{"compound": "TaVGa₂", "space_group": "Amm2", "method": "r2SCAN", "a [Å]": 3.726, "b [Å]": 3.321, "unit cell dimension c [Å]": 9.906, "mass density [g/cm³]": 10.06, "average nearest-neighbor distance ⟨d_NN⟩ [Å]": 2.488, "minimum distance from V to its nearest neighbors [Å]": 2.577}